protolytic cleavage of a ligand from Rh(CH2CHCH2)3 by CH3CH(CH3)OH yielding Rh(CH3CH(CH3)O)(CH2CHCH2)2 and CH3CHCH2 in the gas phase by transition-state theory with Eckart tunneling on PW6B95-D3(BJ)//ωB97X-D3(BJ) (remark: the same calculation in ωB97M-V missed its lab check on rates) => log10 of the rate constant in cm³ molecule⁻¹ s⁻¹ (100 °C, high-pressure limit) -24.3, log10 of the rate constant in cm³ molecule⁻¹ s⁻¹ (200 °C, high-pressure limit) -22.6, log10 of the rate constant in cm³ molecule⁻¹ s⁻¹ (300 °C, high-pressure limit) -21.5, log10 of the rate constant in cm³ molecule⁻¹ s⁻¹ (400 °C, high-pressure limit) -20.7
oxidative attack of aqueous HO2⁻ on the Ge–Si bond of the GeH2(SiH3)–SiH3 cluster model of SiGe, no further explicit waters, etchant at 1 mol/L, multistep oxidation by DLPNO-CCSD(T)/CBS//B3LYP-D4 plus ωB97M-V/SMD solvation (remark: this method missed its lab check; the change with temperature is unreliable; with so few waters the separated reactants lie too high, so the etchant seems too reactive; ωB97M-V's barriers for Ge and SiGe are far above those from measured etch rates) => log10 of the Eyring rate per bond in s⁻¹ (80 °C, 1 mol/L of etchant) 7.5
aqueous oxidation of the Ge-H bond of GeH(GeH3)2-H (a cluster model of germanium) by peracetic acid with HF, 3 further explicit waters, etchant at 1 mol/L, its parts already together, one-step oxidation by r²SCAN-D4/SMD//B3LYP-D4 (remark: this method missed its lab check; the change with temperature is unreliable; B3LYP-D4 and ωB97M-V disagree, so the saddle may be misplaced; ωB97M-V's barriers for Ge and SiGe are far above those from measured etch rates) => log10 of the Eyring rate per bond in s⁻¹ (80 °C, 1 mol/L of preassociated etchant) 2.2
amorphous SiO2 bearing 2.1 trimethylsiloxy groups and 2.1 OH groups per nm², etch step (*O)3Si(OSi(CH3)3) + HCl(g) → (*O)2SiCl(OSi(CH3)3) + *OH (HCl breaking the Si-O back bond), at the Si that starts bonded to O at 1.59, O at 1.61, O at 1.65 and O at 1.65 Å, whose 1.65 Å bond breaks, 1.45 nm² cell by r²SCAN+rVV10 (remark: one patch of a glass that a learned potential made; one site of one small amorphous model) => length of the new Si-Cl bond in the product 2.04 Å, length of the new O-H bond in the product 0.96 Å
gas-phase dissociative ionization e⁻ + Ti(NMe2)3 → Ti(NMe2)2 + NMe2⁺ + 2 e⁻ by r²SCAN-D4//ωB97X-D3(BJ) (remark: not checked against measurements; a ground state's spin is unsure; the ion is taken intact, though it has a lower isomer) => thermochemical threshold energy at 0 K 12.02 eV
reaction Al(CH3CH(CH2)CH3)2(CH3)* → Al(CH3CH(CH2)CH3)2* + CH3* on Al-terminated Al3Ta(110) by rev-vdW-DF2 (remark: this method missed its lab check) => energy of the transition state relative to the gas-phase reactant -1.01 eV
monoclinic HfO2 (P21/c), La on Hf's site next to a vacancy of O, charge 0, spin 1/2, on the O site with 3 Hf at a mean 2.08 Å, about C1 symmetry, nucleus: O with 4 Hf at 2.15 to 2.29 Å, 2.17 Å from the atom with the most spin by hybrid DFT (HSE06) => net p spin on the atom (in its PAW sphere) 0.021 electrons
CHCHCHC* on Si-terminated HfSi(210) (cell axes b < c < a) by rev-vdW-DF2 (remark: this method missed its lab check) => formation energy (against CH4(g) and H2(g)) 4.04 eV
InGaZnO4 with an amorphous structure, O atom (bonded to 2 Ga and 1 Zn; 2.62 Å from the defect) at an O vacancy (charge +2; the missing O was bonded to 1 In, 1 Ga and 2 Zn; nearest metals Zn at 1.9 Å, Ga at 2.4 Å, Zn at 2.5 Å, In at 2.6 Å and Ga at 3.4 Å) by HSE06 on r²SCAN geometries (remark: such values missed their lab check; a learned potential made the glass; includes a lasting rearrangement of the glass) => quadrupole coupling C_Q of ¹⁷O 4.21 MHz
neutral N atom interacting with a neutral Sr atom in vacuum, lowest electronic state found, relative to the separate atoms by scalar-relativistic MP2 (remark: not checked against measurements; less sure, as one determinant describes the pair poorly) => interaction energy (1 Å apart) 42.68 eV
Al self-diffusion along the coherent interface of Al(111) with Ti-terminated TiN(111), matched at 1:1 surface cells, rotated by 0°, TiN strained by -5.6% and -5.6% by RPBE (remark: the same calculation in r2SCAN missed its lab check; an idealized interface) => formation energy of the Al vacancy 0.63 eV
hexagonal O1 Zn1 (P63mc), (0001) intrinsic stacking fault with ...ABABCBCB... stacking by LDA on r²SCAN geometries => step in an electron's potential energy across the fault (going towards the cation face) -0.072 eV